First-principles data

Crystal & Case & Theory & Remark & Mo 3d5/2 binding energy (referenced to the Fermi level, calibrated to one measured line) [eV] & ΔE_B(Mo 3d5/2) relative to the substrate line [eV] & Initial-state contribution to the Mo 3d5/2 core-level shift relative to the substrate peak [eV] & Final-state contribution to the Mo 3d5/2 core-level shift relative to the substrate peak [eV] \\
\hline
pristine molybdenum (110) substrate & surface Mo atom (bonded to 10 Mo, and to N of the adsorbate; 0.1 Å above the adsorbate-free surface's top heavy atom; one of 3 alike) beside intact adsorbed benzotriazole, adsorption density 0.89 nm⁻² & r²SCAN ΔSCF on r²SCAN+rVV10 geometries & its lab check passed, but had no case like this & 227.85 & -0.04 & 0.07 & -0.11 \\